First-principles data

With ωB97M-V/SMD//B3LYP-D4 with no outer waters, we obtain for [Ru(HO2)3(H2O)3]+ in water (distorted octahedral, singlet, ligand bound by 3 O, protonated at O ×3; ligand, in any protonation state: peroxide) (remark: a structure keeps a stray imaginary mode) a partial charge on Ru from IAO population analysis of 1.46 e, a mean intrinsic atomic orbital (IAO) charge per HO2 ligand of -0.33 e, an average IAO charge per water ligand of 0.18 e and an IAO partial charge of the most positively charged hydrogen atom of 0.445 e.